Relaxed structures from a DFT study of these cases:
- H2 adsorbed on amorphous WO3 with 4.1 OH per nm² (a model of tungsten's native oxide), carrying the product of O-H* + Ru(EtCp)(NC4H4) → O-Ru(EtCp)* + pyrrole
- the reaction Ru(EtCp)* + H2 → RuH(EtCp)* + H* (with that H on an atom that held the fragment) on amorphous WO3 with 4.1 OH per nm² (a model of tungsten's native oxide), carrying the product of O-H* + Ru(EtCp)(NC4H4) → O-Ru(EtCp)* + pyrrole
- the reaction Ru(EtCp)* + H2 → RuH* + EtCpH on amorphous WO3 with 4.1 OH per nm² (a model of tungsten's native oxide), carrying the product of O-H* + Ru(EtCp)(NC4H4) → O-Ru(EtCp)* + pyrrole

They can include metastable forms and reference structures, such as a clean host or a free molecule. Learned potentials proposed many of the starting structures, and made any amorphous part.

A slab (H6O75RuW24), relaxed in r2SCAN+rVV10 with the first 41 atoms held:
106
Lattice="13 0 0 -6.5 11.2583 0 0 0 30" pbc="T T F"
O 9.265 6.312 6
O 4.03 7.802 6.834
O 5.082 1.396 6.901
O 6.802 7.093 6.996
W 8.525 6.497 7.505
O 9.619 2.319 7.848
W 5.19 7.299 7.954
O -4.59 11.031 8.09
O 8.461 4.839 8.161
O -3.351 7.589 8.39
W 5.209 1.922 8.495
O -0.436 8.037 8.542
O 4.078 3.421 8.591
O 6.772 2.964 8.651
O 0 2.267 8.779
O 4.562 5.848 8.786
O 1.914 5.646 9.039
W 8.707 3.062 9.056
O 5.324 8.605 9.173
O 6.236 0.538 9.312
O -2.498 9.728 9.434
O 3.776 1.086 9.534
O 7.17 6.813 9.628
W -1.751 8.041 9.59
W 3.144 4.679 9.686
W -3.952 10.958 9.659
O -5.116 9.355 10.006
O -2.032 6.262 10.066
O 8.383 1.628 10.191
O 9.856 3.882 10.182
O 2.038 3.284 10.321
W 0.402 2.379 10.408
O 1.269 0.734 10.642
W 6.707 8.163 10.662
O -0.513 4.042 10.75
W 7.045 0.512 11.014
O 11.819 1.503 11.228
O 2.555 7.682 11.188
O 1.342 10.29 11.179
O 3.686 5.254 11.292
O -0.996 8.367 11.286
O 5.691 9.822 11.371
W -1.938 4.932 11.469
O 5.24 7.284 11.628
O 5.372 0.198 11.741
O -3.5 10.41 11.778
O 9.216 5.738 11.935
O 7.682 7.833 12.197
W 5.101 11.246 12.229
O -1.004 6.117 12.442
W 3.579 7.038 12.361
O 7.249 1.661 12.523
O 3.238 1.689 12.678
O 3.445 10.988 12.73
O 10.623 3.779 12.807
W 3.886 0.141 12.955
O 0.607 2.841 12.954
W -0.722 8.174 13.165
W 8.809 6.753 13.347
O -2.742 7.772 13.267
O 1.003 8.675 13.381
O 2.389 5.979 13.497
O 3.57 8.445 13.583
O 12.55 0.07 13.7
O -1.355 9.719 13.663
O 7.253 5.802 14.036
O 5.321 0.924 14.237
O 4.658 5.898 14.151
W 6.831 1.865 14.338
O 8.615 2.872 14.351
O 7.945 0.013 14.471
O 6.086 3.456 14.452
O 9.728 5.553 14.52
W 2.41 9.771 14.456
O -3.691 10.878 14.531
W 0.7 3.241 14.634
O 2.575 3.504 14.809
W 10.155 3.673 14.788
O -0.685 7.159 14.806
O 8.237 8.146 14.835
O -0.929 4.052 14.907
H -1.455 6.569 14.892
O 10.867 1.821 15.008
W 3.065 5.324 15.143
O 3.976 10.445 15.338
W 6.088 5.423 15.4
H 0.455 5.815 15.45
O 0.403 1.76 15.591
O 1.087 5.073 15.582
W -4.617 9.741 15.607
W 11.782 0.447 15.785
O 1.821 8.993 15.874
O 6.744 10.401 16.067
O 4.436 4.675 16.198
H 2.303 7.575 16.233
O 7.09 1.781 16.263
O 2.875 6.753 16.259
O 6.291 6.811 16.367
O 9.82 3.991 16.521
H 7.643 1.109 16.675
H 7.136 3.352 16.651
O 7.148 4.354 16.683
O -3.723 9.517 17.036
O 11.45 0.729 17.423
Ru 8.73 4.992 17.686
H 8.625 3.912 18.788

A slab (H6O75RuW24), relaxed in r2SCAN+rVV10 with the first 41 atoms held:
106
Lattice="13 0 0 -6.5 11.2583 0 0 0 30" pbc="T T F"
O 9.265 6.312 6
O 4.03 7.802 6.834
O 5.082 1.396 6.901
O 6.802 7.093 6.996
W 8.525 6.497 7.505
O 9.619 2.319 7.848
W 5.19 7.299 7.954
O -4.59 11.031 8.09
O 8.461 4.839 8.161
O -3.351 7.589 8.39
W 5.209 1.922 8.495
O -0.436 8.037 8.542
O 4.078 3.421 8.591
O 6.772 2.964 8.651
O 0 2.267 8.779
O 4.562 5.848 8.786
O 1.914 5.646 9.039
W 8.707 3.062 9.056
O 5.324 8.605 9.173
O 6.236 0.538 9.312
O -2.498 9.728 9.434
O 3.776 1.086 9.534
O 7.17 6.813 9.628
W -1.751 8.041 9.59
W 3.144 4.679 9.686
W -3.952 10.958 9.659
O -5.116 9.355 10.006
O -2.032 6.262 10.066
O 8.383 1.628 10.191
O 9.856 3.882 10.182
O 2.038 3.284 10.321
W 0.402 2.379 10.408
O 1.269 0.734 10.642
W 6.707 8.163 10.662
O -0.513 4.042 10.75
W 7.045 0.512 11.014
O 11.819 1.503 11.228
O 2.555 7.682 11.188
O 1.342 10.29 11.179
O 3.686 5.254 11.292
O -0.996 8.367 11.286
O 5.7 9.819 11.365
W -1.93 4.925 11.501
O 5.27 7.276 11.649
O 5.366 0.206 11.738
O -3.513 10.416 11.777
O 9.246 5.728 12.02
O 7.732 7.902 12.181
W 5.136 11.245 12.242
W 3.586 7.019 12.347
O 7.257 1.636 12.531
O -0.985 6.132 12.45
O 3.243 1.694 12.697
O 3.483 10.971 12.736
O 10.689 3.8 12.847
W 3.884 0.137 12.952
O 0.592 2.939 13.037
W -0.739 8.146 13.178
W 8.695 6.784 13.343
O -2.736 7.666 13.441
O 0.987 8.636 13.378
O 2.494 5.962 13.524
O 3.588 8.425 13.584
O -1.389 9.706 13.636
O 12.608 0.035 13.701
O 7.222 5.788 13.914
O 5.346 0.942 14.237
O 8.691 2.75 14.273
O 4.755 5.905 14.299
W 6.931 1.727 14.371
O 1.45 11.218 14.41
W 2.464 9.73 14.458
O -3.688 10.887 14.53
O 6.262 3.401 14.612
W 0.674 3.319 14.717
O 9.616 5.524 14.738
O 8.12 8.189 14.788
O 10.928 1.794 14.905
O 2.574 3.542 14.909
W 10.102 3.65 14.893
O -0.598 7.175 14.859
O -0.976 4.092 15.027
H -1.414 6.688 15.052
W 3.128 5.337 15.221
O 3.988 10.437 15.334
H 0.479 5.931 15.384
W 6.187 5.172 15.461
O 0.405 1.802 15.64
O 1.097 5.173 15.553
W -4.631 9.754 15.598
W 11.802 0.478 15.785
O 1.837 8.976 15.866
O 6.762 10.443 16.129
O 7.207 1.562 16.269
O 4.47 4.674 16.307
O 2.922 6.764 16.34
H 2.298 7.536 16.33
Ru 8.564 5.027 16.482
O 6.938 6.417 16.463
H 7.75 0.89 16.692
O 9.876 3.499 16.688
H 6.988 3.103 16.926
O -3.701 9.456 16.985
O 6.889 4.078 17.062
O 11.388 0.79 17.393
H 8.582 5.027 18.043
